Simulation summary

r2SCAN+rVV10 run on Ruddlesden-Popper K3Ni2F7, substitutional oxygen impurity at the fluorine site (OF) (site 3 of 3), site fraction 1/14 (remark: not the ground state) finished: net spin moment of the cell = 9 μB, largest spin moment on one atom = 1.877 μB
PET-OMat-S (machine-learned potential) run on Hf4Ni7PdSn4 (P-43m, cubic) finished: transverse speed of sound in a polycrystal = 2.009 km/s, elastic Debye temperature = 268.7 K
DFT (r2SCAN) run on L21 NbRu2Al, Bi substituting for Al, 1 in 8 finished: lattice constant a = 6.191 Å, mean distance from the doped site to its 8 nearest neighbours = 2.748 Å, change in volume per atom = 1.812 %
DFT-LDA run on MnPt2Al (P4/mmm), (110) surface, 8.0 Å film (remark: not the ground state; doubtful: it includes the strain energy of another functional's geometry) finished: surface energy = 2.15 J/m²